{"compound": "AgAl4Mg", "space_group": "C2/m, no. 12", "system": "+1.6% biaxial strain parallel to (001)", "method": "vdW-DF", "remark": "doubtful", "energy relative to the unstrained cell [meV/atom]": 2.205}